Calculated properties

Within r2SCAN+rVV10, SiI4 adsorbed on the clean Si-Co-Si-terminated CoSi2(111) surface (non-dissociative adsorption, θ = 0.91 nm⁻²) (remark: not checked against measurements; at best metastable, as a reacted form is lower in r2SCAN+rVV10) is found to have an E_ad (negative values indicate attraction to the surface) of -1.63 eV.
XeF2 on an a-Si3N4 slab with 4.3 NH2 and 4.3 NH per nm² (non-dissociative adsorption, θ = 0.86 nm⁻²) was studied in HSE06-D3//r2SCAN+rVV10 (remark: not checked against measurements; one small patch, and a learned potential made the glass; the surface is metastable, as it has a lower form; at best metastable, as a reacted form is lower in r2SCAN+rVV10), where its E_ad (negative values indicate attraction to the surface) equals -0.49 eV.
Within RPA+rSE@PBEsol//r2SCAN+rVV10, TiCl4 adsorbed on the hydroxylated monoclinic HfO2 (001) surface (7.6 bridging OH/nm²) (non-dissociative adsorption, θ = 0.95 nm⁻²) (remark: not checked against measurements) is found to have an E_ad (negative values indicate attraction to the surface) of -2.36 eV.
Within optB88-vdW//rev-vdW-DF2, (CH3)3CNH2 on Mo(110) (remark: the same calculation in rev-vdW-DF2 missed its lab check) is found to have an adsorption energy, with more negative values meaning stronger binding of -1.40 eV and a formation energy E_f with respect to gaseous CH4, NH3 and H2 of 1.20 eV.
Within RPBE-D3//r2SCAN+rVV10, InMe3 adsorbed on Si(100)-(2×1), with one NH2 and one H on each dimer, and every NH2 on the same side of the row (non-dissociative adsorption, θ = 0.85 nm⁻²) (remark: not checked against measurements) is found to have an E_ad (negative values indicate attraction to the surface) of -0.78 eV.
CH3CHCHC(CH3)O adsorbed on Co/Si-terminated CoSi(100) was studied in rev-vdW-DF2 (remark: this method missed its lab check), where its adsorption energy, with more negative values meaning stronger binding equals -2.20 eV and its formation energy E_f with respect to gaseous CH4, H2O and H2 equals 3.20 eV.
HfF4 adsorbed on silanol-terminated α-cristobalite SiO2(101), 4.9 single (non-geminal) silanols per nm² (non-dissociative adsorption, θ = 0.61 nm⁻²) was studied in r2SCAN+rVV10 (remark: this method missed its lab check), where its E_ad (negative values indicate attraction to the surface) equals -1.69 eV.
Within r2SCAN+rVV10, the CF2 adsorption complex on clean Co(0001) (non-dissociative adsorption, θ = 1.19 nm⁻²) (remark: this method missed its lab check; at best metastable, as a reacted form is lower in r2SCAN+rVV10) is found to have an E_ad (negative values indicate attraction to the surface) of -2.39 eV.
Within RPBE//rev-vdW-DF2, Ru(EtCp)(dmpd) adsorbed on Ru(0001) precovered with 7.5 NH per nm² (1.59 nm² cell, dmpd: 2,4-dimethylpentadienyl) (remark: the same calculation in rev-vdW-DF2 missed its lab check on clean surfaces) is found to have an adsorption energy, with more negative values meaning stronger binding of 0.60 eV.
acetylacetone (enol) adsorbed on hydroxylated α-Al2O3(0001), with 15.3 bridging OH per nm² (non-dissociative adsorption, θ = 0.73 nm⁻²) was studied in RPBE-D3//r2SCAN+rVV10 (remark: not checked against measurements), where its E_ad (negative values indicate attraction to the surface) equals -0.82 eV.
Within r2SCAN+rVV10//rev-vdW-DF2, the cyclic surface species cyclo[CH2CH2CH2CH2CHCH] on the mixed nitrogen/titanium-terminated TiN(100) face (remark: the same calculation in rev-vdW-DF2 missed its lab check) is found to have an adsorption energy, with more negative values meaning stronger binding of -0.80 eV and a ΔE_f [CH4(g)/H2(g) reference] of 5.11 eV.
H2 on clean Si0.5Ge0.5(100)-p(2×2) with buckled dimers (non-dissociative adsorption, θ = 0.82 nm⁻²) was studied in rev-vdW-DF2//r2SCAN+rVV10 (remark: the same calculation in r2SCAN+rVV10 missed its lab check; one random arrangement of the alloy), where its E_ad (negative values indicate attraction to the surface) equals -0.07 eV.